Simulation summary

With DFT-LDA, we obtain for a neutral vanadium monovacancy (site 1 of 5) in V₁₂Al₃Sn in Pmmm (pure-element reservoirs, 32-atom supercell) (remark: doubtful: it includes the strain energy of another functional's geometry) a defect formation energy of 2.72 eV.
With vdW-DF2, we obtain for Pd13Si2 in P-1 a density of states within about 0.4 eV of the Fermi level of 0.830 states/eV per atom.
With HISS+SOC, we obtain for the (112̄0) facet of PbGeTeO₆ in P312 (d_slab = 10.2 Å) a theoretical band gap of 4.61 eV.
With DFT (PBEsol), we obtain for the (110) surface of TiTa4Mo5 in P4/mmm (4.5 Å film) a theoretical band gap of 0.00 eV.
With DFT (PBEsol), we obtain for Cr substituting for V (site 2 of 4) in CaV4O10 in Pm (1 in 8) (remark: doubtful: the cell isn't fully relaxed) a substitution energy of 2.03 eV.
With r2SCAN+D3(BJ), we obtain for a germanium-on-niobium substitution in Nb₂O₅ (diniobium pentoxide) in P1̄ (1 out of 8) (remark: doubtful: it includes the strain energy of another functional's geometry) a substitution energy of 6.22 eV.
With HSEsol, we obtain for a zinc-on-nickel substitution in ScNi₄Au in F4̄3m (Zn doping level: 6.25%) a density of states within about 0.4 eV of the Fermi level of 0.480 states/eV per atom.
Calculations on the (112̄0) facet of Cs₃RbNa₂As₂ in P3m1 (d_slab = 10.8 Å) with WC yield a theoretical band gap of 0.26 eV.
Calculations on the (100) facet of CaAg₂GeS₄ in I222 (d_slab = 13.5 Å) with rev-vdW-DF2 yield an electron affinity of 4.88 eV.
With DFT (r2SCAN), we obtain for the (112̄0) facet of BaPdP in P6̄m2 (d_slab = 6.2 Å) a work function of 2.84 eV.
With vdW-DF2, we obtain for a 2D form of TaSe₂ (tantalum(IV) selenide) in R3̄m (4 monolayers) a density of states within about 0.2 eV of the Fermi level of 0.698 states/eV per atom.
With r2SCAN+D3(BJ)-ATM, we obtain for an yttrium-on-barium substitution in BaZrAs₂O₈ in C2/m (1 out of 4) (remark: doubtful: the moment doesn't fit the electron count, so bands are partly filled on this k-mesh) a theoretical widest gap near the Fermi level of 4.131 eV and a theoretical gap between filled and empty levels of 0.000 eV.
With vdW-DF-C09, we obtain for a film with its surfaces parallel to the (100) planes of VZnGa₂ (thickness ≈ 9 Å) a net moment of 0.14 μB/atom.
With DFT (r2SCAN), we obtain for a neutral Si-on-Fe antisite (site 3 of 6) in Fe14CoSi in Cmmm (32-atom cell) a mean outward shift of the defect site's first shell of neighbours of 0.002 Å and a largest shift of a host atom of 0.021 Å.
With DFT-LDA, we obtain for a neutral sulfur monovacancy (site 2 of 4) in Zn₆S₄SeTe in Cm (pure-element reservoirs, 36-atom supercell) (remark: doubtful: it includes the strain energy of another functional's geometry) a defect formation energy of 4.40 eV.
Calculations on a neutral Au interstitial in HfAuAl in P63/mmc (36-atom cell) with DFT (r2SCAN) yield a density of states within about 0.4 eV of the Fermi level of 0.516 states/eV per atom.
Calculations on a tellurium-on-arsenic substitution (site 5 of 5) in In₅Al₃P₃As₅ in Pm (1 out of 10) with TM (remark: doubtful: it includes the strain energy of another functional's geometry) yield a substitution energy of 0.98 eV.
With DFT (PBEsol), we obtain for a neutral mercury monovacancy (site 2 of 3) in HgZnTe₂ in P1 (pure-element reservoirs, 24-atom supercell) a defect formation energy of 1.39 eV.
Calculations on an arsenic-on-zinc substitution in monoclinic zinc tungsten oxide (1 out of 4) with DFT (r2SCAN) yield a net spin moment of the cell of 1 μB and a largest spin moment on one atom of 0.227 μB.
With HSEsol+SOC, we obtain for the (110) facet of WRuGe₂ in Fm3̄m (d_slab = 8.6 Å) a density of states within about 0.2 eV of the Fermi level of 0.536 states/eV per atom.
Calculations on Hf₂TiSiGe in Cm with TM yield a density of states within about 0.4 eV of the Fermi level of 0.639 states/eV per atom.
With PET-OMAD-S (machine-learned potential), we obtain for Zr₄Pd₄In₂BiSb in I4̄ a shear modulus (Hill average) of 50.27 GPa, a Young's modulus (Hill average) of 132.0 GPa, a highest zone-centre vibration of the computed cell of 207.2 cm⁻¹, an energy of mixing from Zr2Pd2InSb and Zr2Pd2InBi in the I-42d structure of 0.872 meV/atom, a Poisson's ratio (Hill average) of 0.313 and a longitudinal speed of sound in a polycrystal of 4.580 km/s.
With DFT (PBEsol), we obtain for CdZn₃STe₃ in Pmm2 a mean electron mass of 0.09 m_e.
With DFT (PBEsol), we obtain for the (112̄0) facet of InSbSnS in R3m (d_slab = 7.1 Å) a surface energy of 0.31 J/m2.